Task: estimate the r2SCAN meta-GGA result for Sc5Te3 (#193).
Answer: formation energy -0.92 eV/atom

Q: What does r²SCAN+rVV10 give for Sn2TeSe (#6)?
A: The net magnetic moment is 0.00 μB/atom.

Measurements on GeO2 (rutile, P42/mnm) find a band gap of 4.68 eV.
Q: What does r2SCAN meta-GGA give for α-PbO2-type GeO2 (Pbcn)?
A: The calculated least direct gap is 2.71 eV.

Q: What does r²SCAN's bands fitted to HSE06's (with spin-orbit coupling) give for In2Sb4S9 (#165)?
A: The band gap of the bands used, in HSE06 with spin-orbit coupling is 0.55 eV.

Task: estimate the r²SCAN+U result for BaMn2O(AsO4)2 (C2).
Answer: formation energy -1.99 eV/atom

Task: estimate the r²SCAN+rVV10 result for Ga2SiTe (#122).
Answer: lattice thermal conductivity in its best direction at 300 K by the Boltzmann equation in r2SCAN 12.75 W/(m K)

Q: What does perturbation theory (r²SCAN) give for Cu2MgSiSe2S2 (#31) (temperature: 600, bands: hse06, carriers: holes, doping: 19)?
A: The electronic permittivity, as AMSET was given it is 6.5.

Task: estimate the r2SCAN meta-GGA result for HfGe (#62).
Answer: volume 18.1 Å³/atom

Task: estimate the r²SCAN+rVV10 result for NbVO5 (#62).
Answer: density 3.24 g/cm³, energy above competing phases 19 meV/atom and cohesive energy 6.43 eV/atom

Task: estimate the r2SCAN meta-GGA result for SrEr2O4 (Pnma).
Answer: volume 14.2 Å³/atom

Task: estimate the G0W0@r²SCAN result for Ca3MoO6 (#148).
Answer: calculated band gap by G0W0 to which the spectrum is moved 4.57 eV and calculated band gap by G0W0 4.57 eV

Q: What does r2SCAN meta-GGA give for ZrNi4As2 (#136) (remark: the magnetic order is undecided)?
A: The net magnetic moment is 0.08 μB/atom.

Task: estimate the r2SCAN meta-GGA result for a (010) slab of Bi4O4Se3 (#8).
Answer: surface energy 0.48 J/m2

Q: What does r²SCAN+rVV10 give for the (103) surface of Ta5W3 (P4/mmm)?
A: The work function is 4.63 eV.

Q: What does HSE06+D3 give for CuHgInTe3 (Cm)?
A: The calculated band gap is 0.69 eV.

Q: What does r²SCANh give for Pb2TmSbO6 (#15) (remark: 4f moments left out)?
A: The net magnetic moment is 0.00 μB/atom.

Task: estimate the r²SCAN+rVV10 result for a (331) slab of ScNi4In (#216) (non-spin-polarized).
Answer: surface energy 2.26 J/m2

Q: What does DD-RSH-CAM with spin-orbit coupling give for ZnIn4P4S (#160)?
A: The calculated band gap is 1.39 eV.

Q: What does r2SCAN meta-GGA give for a (0001) slab of Rb2Mg2Si2O7 (#162)?
A: The surface energy is 0.76 J/m2.

Task: estimate the r²SCAN+U result for Fe19Si12O48 (#2).
Answer: largest atomic moment 4.00 μB, magnetisation 0.03 T and lead of parallel spins over the best other order -58 meV per magnetic atom

Task: estimate the r²SCAN+U result for SnV3O8 (#1).
Answer: calculated least direct gap 1.02 eV

Task: estimate the r²SCAN+rVV10 result for the (110) surface of La2Te (I4/mmm).
Answer: surface energy 0.95 J/m2

Q: What does r²SCAN+U give for a (10-10) slab of Li2Co3NbO8 (#186) (non-spin-polarized) (remark: may be polar)?
A: The surface energy is 1.85 J/m2.

Task: estimate the r2SCAN meta-GGA result for the (001) surface of MgZr4N5 (I4/m).
Answer: surface energy 1.57 J/m2